First-principles data

According to PBEsol, a Cu₂O(111) slab (Pn-3m) (d_slab = 9.8 Å) has a γ_surf of 0.91 J m-2.